Calculated properties

[rev-vdW-DF2] surface reaction CF3C(O)CC(CF3)O_ads → CC(CF3)O_ads + CF3CO_ads over Ir(111): C–C separation in the transition state of the bond undergoing scission = 1.98 angstrom, magnitude of the imaginary frequency at the transition state in the rigid-slab approximation = 323 cm⁻¹, net charge on the adsorbate at the saddle point (Bader partitioning) = -1.15 e, ZPE correction to Ea,fwd = -0.09 eV
[LAK on r2SCAN geometries] amorphous InGaZnO4, In atom (neighbours O at 2.04, 2.11, 2.16, 2.24 and 2.26 Å; H at 2.13 Å; nearest metal Zn at 3.04 Å; 2.13 Å from the defect) at an O vacancy holding two H (charge +1; as two H on metals; the missing O was bonded to 3 In and 1 Zn; nearest metals Zn at 1.7 Å, In at 2.3 Å, In at 2.3 Å, In at 2.5 Å and Zn at 3.0 Å) (remark: a learned potential made the glass; the structure isn't a minimum in HSE06; this form is never the stable one in HSE06): local s spin magnetization inside the PAW sphere = 0.001 electrons, p component of the local spin magnetization in the PAW sphere = 0.007 electrons, d-projected spin population within the atomic PAW sphere = 0.011 electrons
[r2SCAN-D4//ωB97X-D3(BJ)] gaseous Ni(OMe)2, name: dimethoxonickel (remark: not checked against measurements; a ground state's spin is unsure): adiabatic IE = 8.58 eV
[PBEsol at r2SCAN's lattice] low quartz (SiO2), As–O complex (As(Si)–O(i)), charge -1, C1 symmetry, atom: the defect's O, with 1 Si and 1 As as neighbours: Einstein wavenumber ν̃_E in the stiffest direction with the remaining atoms held fixed (supercell of 72 sites, one k-point) = 687 cm⁻¹